With MACE-MPA-0 (machine-learned potential), we obtain for Ge substituting for As in Cu5SnAs (space group P4/mmm) (1 in 4) (remark: doubtful: it relaxed to a cell whose proportions differ from the given one's by over 8%) a ΔE$_{sub}$ of 0.12 eV.
Calculations on $\mathrm{Ba_{K}}$ in KPbF$_{2}$Br (space group No. 15) (1 in 6) with DFT (LDA) yield a ΔE$_{sub}$ of -0.48 eV.